Calculations on Be49C17N10 in R3m, #160 with r²SCAN yield a magnetic moment of 0.00 Bohr magnetons per atom.
With r²SCAN, we obtain for the (10-11) facet of Zr2SiAs in P63/mmc, #194 a vacuum work function of 3.77 eV.
Calculations on WFeSi in F-43m with HSE yield a calculated energy gap of 0.58 eV.
With r²SCAN, we obtain for MnSi2 in C2/m a magnetic moment of 0.00 Bohr magnetons per atom.
Calculations on the (01-12) surface of HfTa2C2 in P-3m1 with r²SCAN yield a vacuum work function of 3.79 eV.
Calculations on Na_i in BaSrTi2O6 in R3m, #160 with a hydrogen-like model (on r2SCAN's band mass) (remark: a hydrogen-like estimate) yield a donor level below the CBM of 0.00 eV and a deepest defect level measured from the nearest band edge of 0.00 eV.
Calculations on CoPtP in Pnma, #62 with r²SCAN yield a crystallographic density Dx of 12.37 g cm⁻³, a cohesive energy Ec of 4.99 eV atom⁻¹ and a total DOS at the Fermi energy of 0.24 per eV per atom.
Calculations on Ti2Ni3Pd3 in P3m1, #156 with r²SCAN yield a magnetic moment of 0.00 Bohr magnetons per atom.
Calculations on Rb3Ca2F7 in I4/mmm, #139 with r2SCAN+rVV10 yield a G of 23 GPa and a Young's modulus E of 60 GPa.
Calculations on the (10-14) facet of CsScS2 in R-3m, #166 with r2SCAN+rVV10 yield a VBM depth below vacuum of 4.33 eV.
Calculations on monoclinic LaTaO4 with HSE yield a calculated energy gap of 5.37 eV.
Calculations on the (1 1 0) facet of Ba2C3 in C2/m, #12 with the study of adsorption in HSE06+D4 (starting from r2SCAN's structures) yield an energy of adsorption of oxygen from D4-corrected HSE06 of -0.58 eV, an energy of adsorption of sulfur from D4-corrected HSE06 of -1.89 eV and a HSE06+D4 adsorption energy difference (O minus S) of 1.30 eV.
Calculations on SrO2 in I4/mmm, #139 with DD-RSH-CAM with spin-orbit coupling yield a calculated energy gap of 6.79 eV.
Calculations on SrNiO3 in Pbca, #61 with r2SCAN+U yield an atomic volume of 12.0 Å3/atom.
With r²SCAN, we obtain for BaAu2O4 in I41/a, #88 an enthalpy of formation of -1.22 eV atom⁻¹.
With HSE, we obtain for LiBaP in P-6m2 a calculated energy gap of 1.36 eV.